rev-vdW-DF2 gives the reaction Al(CH3)3I* → Al(CH3)2I* + CH3* on Al/Cu-terminated θ-CuAl2(101) a Al-C distance in the transition state (breaking bond) of 3.50 Å, a magnitude of the transition state's imaginary frequency (rigid slab) of 27 cm-1, a net Bader charge on the adsorbate in the transition state of -0.73 e and a zero-point correction to the forward barrier of -0.01 eV.
rev-vdW-DF2 gives the elementary step Al(CH3)3* → Al(CH3)2* + CH3* over the Al termination of RuAl(100) in the presence of preadsorbed chlorine (5.6 atoms/nm²) (surface cell area 1.07 nm²) (remark: the search may have missed a lower arrangement of the layer) a Al-C distance in the transition state (breaking bond) of 3.59 Å, a magnitude of the transition state's imaginary frequency (rigid slab) of 45 cm-1, a net Bader charge on the adsorbate in the transition state of -0.14 e and a zero-point correction to the forward barrier of -0.07 eV.
rev-vdW-DF2 gives the reaction Al(CH3CH(CH2)CH3)3* → Al(CH3CH(CH2)CH3)2* + CH3CH(CH2)CH3* on Al/Sc-terminated Al3Sc(111) precovered with 2.5 CH3CH(CH2)CH3 per nm² (surface cell area 2.03 nm²) a Al-C distance in the transition state (breaking bond) of 2.78 Å, a magnitude of the transition state's imaginary frequency (rigid slab) of 76 cm-1, a net Bader charge on the adsorbate in the transition state of -1.02 e and a zero-point correction to the forward barrier of 0.03 eV.
rev-vdW-DF2 predicts that the reaction Al(acac)(CH3)* → Al(acac)* + CH3* on Al-terminated NiAl(100) (acac: acetylacetonate) has a Al-C distance in the transition state (breaking bond) of 2.54 Å, a magnitude of the transition state's imaginary frequency (rigid slab) of 106 cm-1, a net Bader charge on the adsorbate in the transition state of -2.10 e and a zero-point correction to the forward barrier of -0.01 eV.
rev-vdW-DF2 gives the step Al(C2H5)3Cl* + ZrCl3* → Al(C2H5)2Cl* + Zr(C2H5)Cl3* on ZrAl3(110) (D0_23 structure, Al-terminated) (remark: the saddle is only one stage's, and another may be higher; DFT didn't follow the whole path) a Al-C distance in the transition state (breaking bond) of 2.06 Å, a C-Zr distance in the transition state (forming bond) of 3.24 Å, a magnitude of the transition state's imaginary frequency (rigid slab) of 56 cm-1, a net Bader charge on the adsorbate in the transition state of -1.77 e and a zero-point correction to the forward barrier of 0.00 eV.
rev-vdW-DF2 predicts that the reaction Al(CH3CH(CH2)CH3)2(Cp)* → Al(CH3CH(CH2)CH3)(Cp)* + CH3CH(CH2)CH3* on Al/Cu-terminated η2-CuAl(001) (axes b < c < a) has a Al-C distance in the transition state (breaking bond) of 2.70 Å, a magnitude of the transition state's imaginary frequency (rigid slab) of 88 cm-1, a net Bader charge on the adsorbate in the transition state of -0.44 e and a zero-point correction to the forward barrier of 0.05 eV.